| Compound | Symmetry | Method | Result | lab value |
|---|---|---|---|---|
| trigonal Ge$_2$Sb$_2$Te$_5$ | - | r²SCAN+rVV10 | mass per unit volume 6.34 g/cc; energy relative to the most stable decomposition products 6 meV per atom; cohesion energy 3.00 eV atom⁻¹ | density = 6.35 g/cm³ (trigonal, single crystal, X-ray density) |
| KTlTeCl$_6$ | P312 | HSE06 | theoretical bandgap 2.88 eV | - |